SOGGA predicts that NbTa2NiAl8 (Fmmm) has a density of states within about 0.4 eV of the Fermi level of 0.497 states/eV per atom. revTPSS gives Pb6Te3SeBr4 (P1) (remark: doubtful: it includes the strain energy of another functional's geometry) an energy of mixing from Pb3Te2Br2 and Pb3Se2Br2 in the C2/m structure of 3.344 meV/atom. BEEF-vdW gives the (0 0 1) face of ZrCu2S3 (C2/m) (6.4 Å film) an electron affinity of 4.19 eV. r2SCAN+SOC gives TiB (Pnma) a density of states within about 0.4 eV of the Fermi level of 0.493 states/eV per atom. PET-MAD-S 1.6 (machine-learned potential) predicts that the (1 1 0) face of RhTi2S4 (C2/m) (9.7 Å film) has a surface energy of 0.85 J/m2. r2SCAN meta-GGA gives PrMnGe (P4/nmm) a density of states within about 0.2 eV of the Fermi level of 2.109 states/eV per atom, a spin polarisation near the Fermi level of 61.31 % and a largest spin moment on one atom of 4.039 μB. DFT (PBEsol) gives In4AuAg3O8 (R-3m) (remark: doubtful) a hole mass (harmonic mean over directions) of 0.731 m_e. DFT (PBEsol) gives CaPdAl2Si (Fmm2) a density of states within about 0.4 eV of the Fermi level of 0.284 states/eV per atom, a shear modulus (Hill average) of 49.54 GPa, a Young's modulus (Hill average) of 126.0 GPa, a Poisson's ratio (Hill average) of 0.272, a longitudinal speed of sound in a polycrystal of 6.162 km/s and a transverse speed of sound in a polycrystal of 3.448 km/s. DFT (PBEsol) gives the (11-20) face of AlCuAg2Sc4 (R-3m) (9.5 Å film) a surface energy of 1.31 J/m2. r2SCAN meta-GGA predicts that the (1 1 0) face of TlCl (Fm-3m) (11.2 Å film) has a theoretical smallest direct gap of 2.415 eV. As measured, bulk TlCl (CsCl structure, Pm-3m) has a smallest direct gap of 3.41 eV (4.2 K, X6+ to X6-). HSE06 hybrid DFT gives NbHf3VC5 (Imm2) (remark: doubtful: it includes the strain energy of another functional's geometry) an energy of formation of -0.80 eV/atom. r2SCAN+D4 gives a S atom occupying a Se lattice site (3-fold site) in a sheet of Bi2Se2Te (7.14% S) (remark: doubtful) an electron affinity of 4.42 eV. vdW-DF3-opt1 predicts that the (1 0 1) face of Sr4Ba3 (I4/mmm) (4.7 Å film) (remark: doubtful: it includes the strain energy of another functional's geometry) has a surface energy of 0.43 J/m2. r2SCAN meta-GGA gives a (100)-cut slab of Ag5MgSr (about 7 Å thick, with Li for the outermost Ag) a density of states within about 0.2 eV of the Fermi level of 0.471 states/eV per atom. PET-MAD-S 1.6 (machine-learned potential) predicts that Sc6As5Se (C2/m) has a volume of 20.6 Å³/atom. DFT (PBEsol) gives a neutral Te vacancy (3-fold site) in Zn2SnRb2Te4 (P-1) (27-atom cell) a mean outward shift of the defect site's first shell of neighbours of -0.365 Å and a largest shift of a host atom of 0.619 Å. HSE06 hybrid DFT predicts that a neutral N vacancy (next to 5 Ti and 1 V) in Ti5VC3N3 (Pm) (24-atom cell) has a density of states within about 0.4 eV of the Fermi level of 0.278 states/eV per atom. optPBE-vdW gives RuNiCaGe2 (I-4m2) a density of states within about 0.4 eV of the Fermi level of 0.447 states/eV per atom. r2SCAN meta-GGA predicts that the (0 1 0) face of GaAuTe3 (P-1) (6.4 Å film) has an electron affinity of 4.24 eV. DFT (PBEsol) gives a (010)-cut slab of IrTi (about 8 Å thick ({110} on the underlying tetragonal axes), with Pt for the outermost Ir) a work function of 4.37 eV. HSE06 hybrid DFT predicts that an In atom occupying a Mg lattice site in Mg2C3 (Pnnm) (1 in 16) has a theoretical widest gap near the Fermi level of 1.826 eV and a theoretical gap between filled and empty levels of 0.000 eV. r2SCAN+D4 predicts that the (1 0 0) face of Zn2MgTe3 (I-4m2) (10.9 Å film) has a theoretical band gap of 2.37 eV. MGGAC gives a (010)-cut slab of MoW2Nb (about 9 Å thick (on the ordered crystal's own axes), with Ta for the outermost Mo) a work function of 4.87 eV. r2SCAN meta-GGA gives the (11-20) face of AlGa2Ni2 (P-3m1) (6.0 Å film) a density of states within about 0.2 eV of the Fermi level of 0.446 states/eV per atom. HSE06 hybrid DFT predicts that GaMo2C (R3m) has a density of states within about 0.2 eV of the Fermi level of 0.355 states/eV per atom and a mean Fermi velocity of 6.049 10⁵ m/s. DFT (PBEsol) predicts that Ir8Fe (I4/mmm) (remark: without LO-TO splitting) has a top optical phonon of 216 cm-1. DFT-LDA gives a neutral O interstitial in K2CdN12 (C2/m) (45-atom cell) a theoretical widest gap near the Fermi level of 2.237 eV and a theoretical gap between filled and empty levels of 0.242 eV. OFR2 predicts that the (1 0 0) face of Ti4CO5 (C2/m) (18.3 Å film) has a density of states within about 0.2 eV of the Fermi level of 0.344 states/eV per atom. DFT (PBEsol) predicts that CdRbSbBr3Cl3 (P1) has a shear modulus (Hill average) of 4.44 GPa, a Young's modulus (Hill average) of 11.93 GPa, a highest zone-centre vibration of the computed cell of 227.8 cm⁻¹, an energy of mixing from RbCdSbCl6 and RbCdSbBr6 in the P312 structure of -0.281 meV/atom, a Poisson's ratio (Hill average) of 0.343 and a longitudinal speed of sound in a polycrystal of 2.282 km/s. BEEF-vdW gives the (010) surface of Bi5Sb7 (Cm) (6.6 Å film) an electron affinity of 4.49 eV. PBEsol+DMFT gives Fe13Si3 (Pm-3m) a largest lasting moment of a d shell in the paramagnet of 2.209 μB and a largest instantaneous moment of a d shell of 2.525 μB. DFT (PBEsol) gives HfZrW4 (F-43m) a density of states within about 0.4 eV of the Fermi level of 0.467 states/eV per atom, a shear modulus (Hill average) of 93.60 GPa, a Young's modulus (Hill average) of 247.3 GPa, an elastic constant C11 of 339.1 GPa, an elastic constant C12 of 176.3 GPa and an elastic constant C44 of 102.8 GPa.